First-principles data

formula & space group & case & method & remark & isotropic hyperfine parameter a for ¹⁷O [MHz] & anisotropic part b of the ¹⁷O hyperfine interaction (A∥ = a_iso + 2b) [MHz] & eQV_zz/h at the ¹⁷O nucleus [MHz] & EFG asymmetry parameter η & N↑ − N↓ in the atom's Voronoi cell [electrons] & s contribution to the site's PAW-sphere spin magnetisation [electrons] \\
\hline
hexagonal La2O3 & P-3m1 & Sr on La's site next to interstitial H, charge -1, spin 1/2, about Cs symmetry, nucleus: O with 4 La at 2.34 to 2.45 Å and 1 H at 2.50 Å, 2.5 Å from the atom with the most spin, mean of 3 alike & HSE06 hybrid DFT & this charge is never the stable one & -10.6 & -8.62 & -0.47 & 0.54 & 0.047 & 0.002 \\